Computed values

Q: What does r2SCAN+rVV10 give for polar o-ZrO2 with 6.25% of the cations replaced by Al and 1.56% of the O sites left vacant as compensation (epitaxially strained to the (001) plane of the polar phase at -3% biaxial strain, in its own lowest-energy orientation, single Zr30Al2O63 SQS)?
A: The cell volume divided by the number of cation sites is 33.14 Å³ and the mean biaxial stress (tension positive) is -4.7 GPa.

Q: What does rev-vdW-DF2 give for the reaction NH2N* → NH2* + N* on Rh(111)?
A: The N–N distance at the transition state (breaking bond) is 2.00 Å, the magnitude of the imaginary vibrational wavenumber at the saddle point, slab kept rigid is 407 1/cm, the net Bader charge on the adsorbate in the activated complex is -0.58 e and the ZPE(TS) − ZPE(reactant state) is -0.07 eV.

Q: What does PBEsol ΔSCF on r2SCAN+rVV10 geometries give for a Mo atom (bonded to 2 O and 2 Cl, and to Ge of the surface) of intact adsorbed MoO2Cl2 on pristine p(2×2)-reconstructed Ge(100) with buckled dimers (surface coverage 0.78 nm⁻²) (remark: its lab check passed, but had no case like this; its calibration, in a metal, may not carry over; less sure, as electrons probably drifted into a level that the hole pulls down; less sure for a transition metal in a compound)?
A: The Mo 3d5/2 core ionization energy (relative to the vacuum level of the surface with no adsorbate, calibrated using one experimental peak) is 235.03 eV.

Task: estimate the r2SCAN+rVV10 with spin–orbit coupling result for Cl_Te point defect in suspended monolayer GaTe (remark: such values missed their lab check).
Answer: (+/0) donor level above the valence band 1.08 eV, (+/0) donor level below the conduction band 0.63 eV, absolute (+1/0) transition level (vacuum level = 0) -4.32 eV, (0/-) acceptor level above the valence band 1.34 eV, (0/-) acceptor level below the conduction band 0.37 eV and absolute (0/-1) transition level (vacuum level = 0) -4.06 eV

Q: What does transition-state theory on HSE06-D3(BJ)//r2SCAN+rVV10 give for the reaction O-Hf(NMe2)3* → O-HfH(NMe2)2* + MeN=CH2 (β-hydride elimination; following O-H* + Hf(NMe2)4 → O-Hf(NMe2)3* + HNMe2; the grafted Hf is bonded to two O of the surface) on hydroxylated monoclinic-phase HfO2 (-111), OH site density 2.3 per nm² terminal plus 2.3 per nm² bridging (slab model with a 1.31 nm² lateral cell) (remark: not checked against measurements; the products lie above the transition state; the saddle may be that of another motion)?
A: The base-10 logarithm of the barrier-crossing rate constant in s⁻¹ at 100 °C is -13.5, the base-10 logarithm of the barrier-crossing rate constant in s⁻¹ at 200 °C is -8.0, the base-10 logarithm of the barrier-crossing rate constant in s⁻¹ at 300 °C is -4.5 and the base-10 logarithm of the barrier-crossing rate constant in s⁻¹ at 400 °C is -1.9.

Q: What does TASK on r2SCAN geometries give for 4H-SiC:Ga (P63mc, 1.56% of Si sites, [Ga] = 7.6×10²⁰ cm⁻³) (neutral impurity under periodic boundary conditions, hexagonal-layer site surrounded by 4 C, site-symmetry group 3m, cell held at the undoped r2SCAN lattice, without spin-orbit coupling) (remark: the same calculation in HSE06 missed its lab check; another form is close in energy, and other methods may prefer it)?
A: The calculated Eg(doped) − Eg(undoped), taken between host-like band edges is -0.042 eV.

Q: What does HSE06-D3//r2SCAN+rVV10 give for SiH4 adsorbed on OH-terminated Si(111), with one OH on each top Si atom (0.87 intact molecules per nm²) (remark: not checked against measurements; an idealized termination)?
A: The Ead (negative values indicate attraction to the surface) is -0.24 eV.

Task: estimate the HSE06 ΔSCF on r2SCAN geometries result for an In atom (neighbours O at 2.14, 2.17, 2.22, 2.26 and 2.31 Å; H at 1.97 Å; nearest metal Zn at 3.02 Å; 1.97 Å from the defect) at an O vacancy holding one H (charge +1; as H on metal; the missing O was bonded to 2 In, 1 Ga and 1 Zn; nearest metals In at 2.1 Å, Zn at 2.2 Å, In at 2.2 Å, Ga at 2.5 Å and Zn at 3.0 Å) in amorphous In-Ga-Zn-O (In:Ga:Zn = 2:1:1) (remark: not checked against measurements; a learned potential made the glass; without the cell's charged background, about 0.2 eV higher per unit of positive charge).
Answer: XPS chemical shift ΔEb of the In 3d level relative to its mean in the defect-free film 0.26 eV